Relaxed structures from a DFT study of N on Si's site at the Si core of the Frank partial of vacancy type in SiC (P63mc)

They can include metastable forms and reference structures, such as a clean host or a free molecule. Learned potentials proposed many of the starting structures, and made any amorphous part.

The defect in the dipole's cell (C360NSi359, charge -1), relaxed in r2SCAN:
720
Lattice="15.9459 -19.0004 0.0069 16.0182 19.0004 0.1043 0 0 12.3107" pbc="T T T"
C 15.934 -9.078 0.032
C 21.254 -8.99 0.05
Si 14.175 -8.373 0.029
C 14.192 -6.494 0.047
Si 24.799 -8.022 0.069
C 19.476 -6.55 0.057
Si 15.978 -5.932 0.056
C 16.024 -4.061 0.08
C 21.234 -4.01 0.063
C 10.707 -3.711 0.061
Si 17.788 -3.438 0.076
Si 12.547 -3.337 0.087
C 17.861 -1.565 0.093
Si 16.125 -0.934 0.116
C 16.119 0.932 0.135
C 21.214 0.906 0.079
Si 19.507 1.545 0.098
C 8.99 2.867 0.114
C 14.292 3.413 0.138
C 19.486 3.418 0.107
Si 10.734 3.751 0.142
Si 21.254 3.965 0.099
Si 16.033 4.057 0.12
C 10.69 5.61 0.108
Si 7.12 5.752 0.065
C 21.278 5.831 0.105
C 16.01 5.932 0.105
Si 23.082 6.287 0.116
Si 12.459 6.382 0.107
Si 17.773 6.568 0.098
C 7.13 7.661 0.064
C 23.081 8.176 0.1
C 12.468 8.262 0.092
C 17.769 8.462 0.088
Si 10.661 8.694 0.085
Si 15.993 9.08 0.087
C 10.663 10.578 0.07
C 12.688 -1.511 0.159
Si 10.979 -0.868 0.216
Si 14.387 1.552 0.171
C 11.043 0.92 0.273
Si 9.223 1.026 0.388
Si 6.358 0.23 1.227
N 23.771 0.771 1.342
C 7.999 -3.322 1.411
Si 4.461 -2.307 1.432
C 4.498 -0.358 1.36
C 16.79 -16.754 1.497
C 18.622 -14.2 1.53
C 13.226 -14.056 1.53
Si 15.026 -13.498 1.533
C 9.723 -11.132 1.537
C 7.945 -8.4 1.516
Si 11.512 -8.157 1.548
C 6.166 -5.681 1.487
Si 7.97 -5.23 1.471
C 2.633 -2.903 1.464
Si 0.799 0.323 1.46
C 6.353 2.287 1.483
Si 2.669 2.878 1.485
Si 20.409 -13.515 1.551
C 15.038 -11.578 1.552
C 20.404 -11.585 1.575
Si 18.608 -10.996 1.564
Si 13.277 -10.84 1.55
C 18.598 -9.097 1.578
C 13.263 -8.943 1.562
C 23.927 -8.735 1.602
Si 16.828 -8.459 1.575
Si 22.124 -8.288 1.591
C 16.841 -6.57 1.593
C 22.126 -6.414 1.597
C 11.517 -6.272 1.56
Si 18.606 -5.936 1.597
Si 13.336 -5.836 1.586
Si 23.876 -5.658 1.6
C 18.638 -4.065 1.613
C 13.394 -3.985 1.622
C 23.857 -3.82 1.597
Si 15.178 -3.419 1.624
Si 20.389 -3.405 1.608
Si 9.817 -3.013 1.603
C 29.116 -2.924 1.605
Si 25.472 -2.801 1.595
C 20.469 -1.545 1.62
Si 18.716 -0.938 1.634
Si 23.94 -0.945 1.573
C 30.911 -0.305 1.594
Si 27.337 0.5 1.599
Si 22.13 1.432 1.597
C 27.342 2.485 1.634
Si 29.178 3.007 1.624
Si 8.04 3.311 1.629
C 22.094 3.285 1.635
Si 18.643 4.051 1.646
C 8.032 5.223 1.615
C 13.371 5.846 1.649
C 18.641 5.929 1.639
Si 25.741 5.954 1.641
Si 9.779 6.105 1.639
Si 15.127 6.54 1.642
Si 20.419 6.497 1.636
C 9.799 7.991 1.625
Si 7.984 8.385 1.605
C 15.122 8.428 1.629
C 20.418 8.382 1.627
Si 23.995 8.704 1.633
Si 13.328 8.952 1.628
Si 18.658 9.072 1.624
C 13.317 10.853 1.613
C 18.644 10.973 1.612
Si 11.508 11.322 1.608
Si 22.204 11.406 1.613
Si 16.861 11.633 1.611
C 11.493 13.244 1.601
C 16.845 13.555 1.599
Si 13.22 14.102 1.602
Si 18.642 14.171 1.591
Si 14.98 16.757 1.589
C 15.271 -1.554 1.658
Si 13.546 -0.914 1.694
C 13.565 0.928 1.723
C 18.684 0.926 1.653
Si 16.953 1.561 1.672
C 11.679 3.325 1.691
C 16.893 3.439 1.66
Si 23.884 3.664 1.694
Si 13.41 3.994 1.675
C 23.933 5.556 1.667
C 9.949 -1.179 1.786
Si 11.827 1.509 1.786
C 8.764 -0.069 2.038
C 7.285 -0.563 2.61
Si 7.182 -2.514 2.905
Si 3.571 0.305 2.935
Si 15.876 -16.1 3.042
C 8.832 -5.957 3.028
Si 5.315 -4.952 3.019
C 5.349 -3.006 2.98
C 1.729 -0.325 2.984
C 3.592 2.238 3.013
Si 5.408 2.91 3.032
C 14.045 -16.696 3.052
C 15.916 -14.176 3.065
Si 17.714 -13.557 3.072
Si 12.355 -13.338 3.072
C 17.718 -11.638 3.097
C 12.369 -11.413 3.085
Si 15.941 -10.974 3.093
Si 21.267 -10.877 3.12
Si 10.63 -10.588 3.075
C 15.935 -9.078 3.108
C 21.255 -8.987 3.124
C 10.598 -8.691 3.079
Si 14.176 -8.373 3.103
Si 19.474 -8.431 3.12
Si 24.798 -8.018 3.139
Si 8.846 -7.86 3.053
C 14.193 -6.493 3.122
C 19.481 -6.544 3.133
C 24.799 -6.143 3.136
Si 15.978 -5.932 3.133
Si 21.236 -5.856 3.137
Si 10.659 -5.577 3.097
Si 26.508 -5.215 3.135
C 21.249 -3.995 3.147
C 10.707 -3.711 3.138
Si 22.983 -3.295 3.148
C 26.469 -3.26 3.128
Si 28.166 -2.31 3.148
Si 29.981 0.355 3.149
C 5.387 4.874 3.082
Si 7.12 5.752 3.142
C 7.13 7.661 3.14
C 10.661 10.58 3.145
Si 19.541 11.581 3.149
C 14.15 13.501 3.141
C 19.531 13.503 3.132
Si 15.932 14.19 3.137
C 15.91 16.118 3.126
Si 17.733 16.75 3.108
C 16.025 -4.061 3.158
Si 17.789 -3.437 3.156
Si 12.546 -3.338 3.165
C 17.862 -1.566 3.176
C 12.687 -1.511 3.237
C 23.096 -1.424 3.172
Si 16.126 -0.935 3.197
Si 21.319 -0.919 3.177
C 28.099 -0.269 3.174
C 16.119 0.93 3.216
C 21.305 0.913 3.163
Si 19.553 1.548 3.179
Si 14.387 1.552 3.25
C 8.989 2.867 3.192
Si 26.487 3.229 3.205
C 14.293 3.413 3.216
C 19.497 3.419 3.183
Si 10.734 3.751 3.219
Si 21.261 3.972 3.175
Si 16.034 4.058 3.199
C 26.565 5.179 3.175
C 10.689 5.611 3.185
C 21.279 5.836 3.169
C 16.01 5.933 3.183
Si 23.082 6.298 3.184
Si 12.458 6.383 3.185
Si 17.774 6.568 3.176
C 23.08 8.183 3.17
C 12.467 8.263 3.169
C 17.769 8.462 3.165
Si 10.66 8.696 3.161
Si 21.326 8.943 3.164
Si 15.993 9.08 3.165
C 21.306 10.838 3.153
C 15.975 10.984 3.152
Si 14.176 11.561 3.15
Si 10.978 -0.868 3.294
C 24.641 2.879 3.333
C 11.042 0.92 3.351
Si 9.223 1.026 3.465
C 24.192 1.561 3.986
Si 6.358 0.23 4.305
C 4.497 -0.358 4.438
Si 7.97 -5.23 4.548
C 7.999 -3.322 4.488
C 2.633 -2.903 4.542
Si 4.46 -2.307 4.509
Si 0.799 0.323 4.538
C 16.789 -16.753 4.573
C 18.622 -14.199 4.607
C 13.233 -14.046 4.607
Si 15.029 -13.493 4.607
Si 20.409 -13.515 4.628
C 15.041 -11.574 4.627
C 9.733 -11.11 4.615
Si 18.609 -10.995 4.64
Si 13.281 -10.834 4.622
C 13.263 -8.939 4.634
C 7.945 -8.396 4.593
Si 11.511 -8.156 4.622
C 11.517 -6.271 4.635
C 6.166 -5.679 4.564
Si 22.271 1.558 4.635
C 6.352 2.287 4.56
Si 2.668 2.878 4.562
C 20.404 -11.584 4.65
C 18.599 -9.095 4.654
C 23.927 -8.736 4.676
Si 16.829 -8.458 4.651
Si 22.121 -8.294 4.668
C 16.842 -6.569 4.669
C 22.121 -6.426 4.675
Si 18.608 -5.936 4.675
Si 13.336 -5.836 4.662
Si 23.869 -5.687 4.679
C 18.641 -4.065 4.691
C 13.393 -3.986 4.699
C 23.849 -3.867 4.68
Si 15.178 -3.419 4.702
Si 20.392 -3.402 4.69
Si 9.817 -3.013 4.68
Si 25.487 -2.915 4.684
C 29.113 -2.927 4.681
C 15.27 -1.555 4.736
C 20.469 -1.546 4.71
Si 24.189 -1.035 4.676
Si 18.722 -0.935 4.716
C 30.914 -0.306 4.673
C 25.132 0.595 4.704
Si 27.125 0.574 4.682
C 18.703 0.929 4.717
Si 16.966 1.562 4.743
C 27.374 2.519 4.723
Si 29.19 3.02 4.702
Si 8.039 3.311 4.706
C 16.898 3.44 4.736
C 22.09 3.387 4.724
Si 18.65 4.05 4.726
C 8.031 5.223 4.692
C 23.935 5.648 4.736
C 13.371 5.846 4.726
C 18.644 5.928 4.715
Si 25.754 5.984 4.721
Si 9.779 6.105 4.717
Si 15.126 6.54 4.719
Si 20.423 6.494 4.714
C 9.799 7.99 4.702
Si 7.984 8.385 4.681
C 15.122 8.428 4.706
C 20.421 8.382 4.703
Si 23.995 8.709 4.709
Si 13.328 8.951 4.705
Si 18.659 9.072 4.701
C 13.316 10.854 4.69
C 18.644 10.973 4.69
Si 11.507 11.322 4.68
Si 22.204 11.408 4.69
Si 16.86 11.633 4.689
C 11.489 13.245 4.667
C 16.844 13.555 4.677
Si 13.218 14.101 4.677
Si 18.641 14.172 4.668
Si 14.978 16.757 4.667
Si 13.546 -0.915 4.772
C 13.565 0.928 4.801
C 11.679 3.325 4.768
Si 23.884 3.801 4.794
Si 13.41 3.994 4.752
C 9.948 -1.179 4.863
Si 11.827 1.509 4.864
C 8.763 -0.069 5.116
C 7.285 -0.563 5.688
Si 7.182 -2.514 5.983
Si 3.571 0.305 6.013
C 14.05 -16.693 6.127
Si 15.877 -16.1 6.12
C 15.917 -14.173 6.142
Si 17.715 -13.556 6.149
Si 8.847 -7.856 6.131
C 8.832 -5.955 6.105
Si 5.314 -4.951 6.096
C 5.348 -3.006 6.057
C 1.728 -0.325 6.061
C 3.591 2.238 6.091
Si 5.407 2.91 6.109
Si 12.39 -13.296 6.151
C 17.719 -11.637 6.173
C 12.391 -11.383 6.164
Si 15.942 -10.971 6.17
Si 21.267 -10.88 6.197
Si 10.64 -10.576 6.155
C 15.935 -9.076 6.185
C 21.254 -8.992 6.201
C 10.6 -8.682 6.158
Si 14.176 -8.371 6.179
Si 19.473 -8.432 6.198
Si 24.799 -8.028 6.218
C 14.192 -6.492 6.199
C 19.48 -6.545 6.211
C 24.801 -6.159 6.215
Si 15.979 -5.931 6.21
Si 21.236 -5.859 6.215
Si 10.659 -5.576 6.174
Si 26.517 -5.242 6.219
C 16.026 -4.061 6.235
C 21.252 -3.997 6.223
C 10.707 -3.711 6.216
Si 17.79 -3.436 6.233
Si 12.546 -3.338 6.242
Si 22.992 -3.302 6.221
C 26.485 -3.313 6.217
Si 28.155 -2.317 6.218
C 23.154 -1.418 6.226
Si 21.362 -0.893 6.23
C 28.048 -0.266 6.208
Si 29.958 0.355 6.205
C 21.33 0.932 6.209
Si 19.578 1.546 6.245
C 5.386 4.874 6.159
Si 7.12 5.752 6.219
C 7.13 7.66 6.217
C 12.469 8.261 6.247
C 17.769 8.463 6.242
Si 10.662 8.693 6.238
Si 21.323 8.95 6.242
Si 15.993 9.08 6.242
C 10.665 10.576 6.221
C 21.305 10.843 6.23
C 15.975 10.984 6.23
Si 14.175 11.56 6.227
Si 19.54 11.583 6.226
C 14.148 13.5 6.217
C 19.53 13.504 6.21
Si 15.931 14.189 6.214
C 15.909 16.117 6.203
Si 17.732 16.75 6.185
C 17.862 -1.564 6.252
C 12.686 -1.512 6.314
Si 16.127 -0.934 6.273
C 16.127 0.931 6.287
Si 14.392 1.552 6.325
C 8.989 2.868 6.269
C 24.735 3.129 6.319
Si 26.556 3.334 6.269
C 14.293 3.413 6.292
C 19.496 3.42 6.264
Si 10.734 3.751 6.296
Si 21.258 3.976 6.269
Si 16.035 4.057 6.274
C 26.617 5.258 6.256
C 10.689 5.61 6.262
C 21.279 5.846 6.259
C 16.011 5.932 6.259
Si 23.076 6.328 6.267
Si 12.459 6.381 6.262
Si 17.774 6.568 6.253
C 23.078 8.204 6.251
Si 10.977 -0.868 6.371
C 11.041 0.92 6.428
Si 24.489 1.289 6.415
Si 9.222 1.026 6.543
Si 6.358 0.23 7.382
C 4.498 -0.358 7.514
C 6.165 -5.678 7.643
Si 7.97 -5.229 7.627
C 7.999 -3.322 7.566
C 2.633 -2.903 7.619
Si 4.46 -2.307 7.587
Si 0.793 0.323 7.611
C 6.352 2.287 7.638
Si 2.668 2.878 7.64
C 16.789 -16.753 7.651
C 18.621 -14.199 7.685
C 13.244 -14.035 7.685
Si 15.037 -13.488 7.687
Si 20.409 -13.516 7.706
C 15.047 -11.57 7.707
C 20.404 -11.586 7.729
C 9.736 -11.096 7.694
Si 18.609 -10.995 7.718
Si 13.29 -10.823 7.704
C 18.598 -9.096 7.732
C 13.266 -8.931 7.715
Si 16.828 -8.458 7.729
C 7.946 -8.389 7.672
Si 22.119 -8.301 7.745
Si 11.512 -8.152 7.703
C 16.841 -6.568 7.747
C 11.517 -6.269 7.714
Si 13.336 -5.835 7.741
C 30.898 -0.307 7.741
Si 18.641 14.172 7.746
Si 14.974 16.757 7.741
C 23.926 -8.742 7.755
C 22.117 -6.436 7.752
Si 18.608 -5.934 7.752
Si 23.866 -5.704 7.755
C 18.643 -4.062 7.766
C 13.393 -3.985 7.776
C 23.842 -3.889 7.757
Si 15.177 -3.418 7.778
Si 20.395 -3.396 7.761
Si 9.817 -3.013 7.758
Si 25.486 -2.955 7.761
C 29.112 -2.928 7.755
C 15.267 -1.554 7.81
C 20.487 -1.537 7.767
Si 24.227 -1.073 7.769
Si 13.545 -0.915 7.848
Si 18.732 -0.934 7.784
C 25.369 0.429 7.816
Si 27.227 0.526 7.777
C 18.71 0.929 7.787
Si 22.287 1.479 7.78
Si 16.971 1.563 7.816
C 27.39 2.526 7.791
Si 29.199 3.027 7.779
Si 8.039 3.311 7.784
C 11.679 3.325 7.845
C 22.116 3.349 7.798
C 16.895 3.44 7.812
Si 23.896 3.81 7.829
Si 13.411 3.993 7.829
Si 18.645 4.05 7.8
C 8.031 5.223 7.77
C 23.94 5.659 7.807
C 13.372 5.845 7.803
C 18.641 5.93 7.793
Si 25.762 6.004 7.796
Si 9.779 6.104 7.795
Si 15.128 6.539 7.797
Si 20.418 6.504 7.791
C 9.8 7.989 7.78
Si 7.984 8.381 7.759
C 15.124 8.426 7.784
C 20.418 8.39 7.782
Si 23.997 8.72 7.788
Si 13.331 8.948 7.783
Si 18.657 9.075 7.779
C 13.319 10.849 7.768
C 18.642 10.975 7.768
Si 11.511 11.312 7.761
Si 22.203 11.41 7.768
Si 16.86 11.634 7.766
C 11.495 13.229 7.752
C 16.843 13.555 7.754
Si 13.218 14.098 7.754
C 9.948 -1.179 7.941
C 13.565 0.928 7.875
Si 11.828 1.509 7.94
C 8.764 -0.069 8.194
C 7.285 -0.563 8.766
C 5.348 -3.005 9.135
Si 7.182 -2.514 9.061
C 1.729 -0.325 9.134
Si 3.571 0.305 9.088
C 14.055 -16.694 9.207
Si 15.88 -16.099 9.199
C 15.92 -14.173 9.222
Si 17.716 -13.556 9.229
Si 12.388 -13.299 9.227
C 12.39 -11.384 9.24
Si 15.944 -10.971 9.25
Si 10.64 -10.574 9.235
C 10.601 -8.681 9.239
Si 8.847 -7.857 9.212
C 8.832 -5.955 9.185
Si 5.314 -4.951 9.175
C 3.592 2.238 9.168
Si 5.407 2.91 9.187
C 5.386 4.874 9.238
C 17.72 -11.637 9.252
Si 21.266 -10.882 9.276
C 15.935 -9.076 9.264
C 21.252 -8.995 9.28
Si 14.176 -8.369 9.261
Si 19.472 -8.434 9.276
Si 24.801 -8.034 9.295
C 14.192 -6.491 9.279
C 19.477 -6.548 9.289
C 24.803 -6.169 9.291
Si 15.978 -5.931 9.289
Si 21.233 -5.864 9.291
Si 10.659 -5.576 9.254
Si 26.52 -5.248 9.299
C 16.024 -4.061 9.312
C 21.245 -4.002 9.298
C 10.707 -3.711 9.294
Si 17.788 -3.436 9.307
Si 12.546 -3.338 9.32
Si 22.985 -3.318 9.294
C 26.492 -3.321 9.298
Si 28.167 -2.323 9.298
C 17.858 -1.564 9.318
C 23.14 -1.432 9.29
Si 16.125 -0.934 9.344
Si 21.345 -0.905 9.309
C 28.1 -0.274 9.307
Si 29.978 0.352 9.295
C 21.274 0.917 9.315
Si 24.48 1.246 9.262
Si 19.545 1.544 9.332
C 8.989 2.867 9.347
Si 26.552 3.32 9.332
C 19.49 3.419 9.337
Si 21.253 3.978 9.323
C 26.614 5.249 9.331
C 10.69 5.61 9.34
Si 7.12 5.752 9.298
C 21.277 5.847 9.327
C 16.01 5.932 9.337
Si 23.075 6.332 9.335
Si 12.46 6.38 9.34
Si 17.774 6.568 9.331
C 7.13 7.66 9.296
C 23.077 8.206 9.327
C 12.47 8.259 9.325
C 17.77 8.463 9.321
Si 10.663 8.691 9.318
Si 21.323 8.951 9.321
Si 15.994 9.08 9.32
C 10.667 10.573 9.303
C 21.304 10.843 9.309
C 15.975 10.983 9.308
Si 14.175 11.559 9.305
Si 19.54 11.583 9.304
C 14.148 13.499 9.295
C 19.53 13.505 9.288
Si 15.931 14.189 9.291
C 15.91 16.117 9.278
Si 17.733 16.75 9.261
C 12.687 -1.511 9.392
Si 10.978 -0.869 9.449
C 16.122 0.932 9.359
Si 14.389 1.552 9.399
C 24.724 3.096 9.355
C 14.292 3.413 9.37
Si 10.734 3.75 9.374
Si 16.033 4.057 9.352
C 11.042 0.92 9.506
Si 9.223 1.026 9.621
Si 6.357 0.23 10.46
C 7.999 -3.322 10.644
C 4.497 -0.357 10.592
C 16.792 -16.753 10.73
C 6.166 -5.679 10.721
Si 7.97 -5.23 10.705
C 2.632 -2.903 10.697
Si 4.46 -2.307 10.664
Si 0.805 0.323 10.689
C 6.352 2.287 10.716
Si 2.669 2.879 10.718
C 18.622 -14.199 10.764
C 13.237 -14.044 10.763
Si 15.032 -13.493 10.765
Si 20.409 -13.515 10.785
C 15.043 -11.573 10.785
C 20.404 -11.585 10.808
C 9.734 -11.108 10.77
Si 18.609 -10.996 10.797
Si 13.285 -10.829 10.783
C 18.598 -9.097 10.81
C 13.265 -8.936 10.795
C 23.927 -8.739 10.836
Si 16.828 -8.459 10.808
C 7.945 -8.397 10.752
Si 22.118 -8.302 10.823
Si 11.512 -8.155 10.784
C 16.839 -6.571 10.825
C 22.115 -6.438 10.829
C 11.517 -6.27 10.794
Si 18.605 -5.938 10.829
Si 13.336 -5.836 10.82
Si 23.866 -5.714 10.828
C 18.634 -4.068 10.843
C 23.842 -3.906 10.827
Si 20.383 -3.408 10.835
Si 9.817 -3.013 10.836
Si 25.482 -2.963 10.833
C 29.121 -2.933 10.834
C 20.451 -1.553 10.829
Si 24.188 -1.115 10.828
C 30.928 -0.307 10.818
C 25.291 0.413 10.846
Si 27.204 0.518 10.846
C 8.032 5.223 10.848
Si 7.985 8.383 10.838
C 13.318 10.852 10.847
C 18.644 10.973 10.846
Si 11.508 11.318 10.844
Si 22.204 11.408 10.847
Si 16.86 11.633 10.844
C 11.491 13.24 10.841
C 16.844 13.556 10.832
Si 13.221 14.097 10.834
Si 18.641 14.172 10.824
Si 14.984 16.756 10.819
C 13.394 -3.985 10.855
Si 15.178 -3.418 10.856
C 15.271 -1.553 10.888
Si 13.547 -0.914 10.926
Si 18.709 -0.935 10.855
C 18.674 0.928 10.869
Si 22.149 1.513 10.87
Si 16.949 1.563 10.895
C 27.376 2.505 10.863
Si 29.192 3.017 10.854
Si 8.04 3.311 10.861
C 11.679 3.325 10.924
C 16.892 3.44 10.891
C 22.083 3.372 10.862
Si 23.874 3.808 10.863
Si 13.41 3.993 10.907
Si 18.644 4.051 10.876
C 23.934 5.65 10.87
C 13.372 5.845 10.882
C 18.642 5.929 10.871
Si 25.758 5.99 10.87
Si 9.779 6.104 10.872
Si 15.127 6.539 10.875
Si 20.422 6.494 10.869
C 9.8 7.989 10.858
C 15.123 8.427 10.862
C 20.421 8.382 10.862
Si 23.995 8.707 10.869
Si 13.329 8.95 10.861
Si 18.659 9.072 10.858
C 9.949 -1.179 11.019
C 13.567 0.928 10.953
Si 11.828 1.509 11.018
C 8.764 -0.069 11.271
C 7.285 -0.562 11.843
Si 7.182 -2.514 12.139
Si 24.26 1.326 12.069
C 5.348 -3.006 12.213
C 1.73 -0.325 12.217
Si 3.572 0.305 12.168
C 3.592 2.238 12.247
C 14.048 -16.698 12.284
Si 15.878 -16.099 12.277
C 15.916 -14.175 12.3
Si 17.714 -13.556 12.307
Si 12.374 -13.317 12.304
C 17.718 -11.638 12.331
C 12.38 -11.399 12.317
Si 15.941 -10.974 12.328
Si 10.633 -10.587 12.314
C 10.599 -8.69 12.318
Si 8.847 -7.86 12.289
C 8.832 -5.957 12.262
Si 10.659 -5.577 12.331
Si 5.315 -4.952 12.252
C 23.063 -1.488 12.317
Si 5.408 2.91 12.265
C 5.387 4.874 12.316
Si 17.734 16.75 12.341
Si 21.267 -10.879 12.355
Si 19.472 -8.434 12.354
C 24.8 -6.149 12.378
Si 21.229 -5.866 12.368
Si 26.512 -5.223 12.387
Si 22.969 -3.331 12.352
C 26.478 -3.273 12.387
Si 28.177 -2.32 12.369
Si 21.299 -0.927 12.359
C 28.138 -0.284 12.351
Si 29.998 0.351 12.36
C 24.685 3.078 12.393
Si 26.525 3.284 12.398
C 26.597 5.217 12.408
Si 21.326 8.941 12.4
C 21.307 10.837 12.386
C 15.975 10.984 12.386
Si 14.176 11.561 12.384
Si 19.541 11.58 12.382
C 14.15 13.501 12.375
C 19.531 13.503 12.365
Si 15.932 14.189 12.37
C 15.911 16.117 12.359
